- Ni7Pd2 (space group P-62m): r2SCAN near-Fermi-level density of states (DOS, window half-width ≈ 0.2 eV) 1.258 states/eV per atom, spin polarisation near the Fermi level -78.51 %, largest local spin magnetic moment μ_spin 0.874 μB
- Li4H16Sb3PC4O12 (space group P1): rVV10 (remark: doubtful: the cell isn't fully relaxed) CBM effective mass 0.64 m0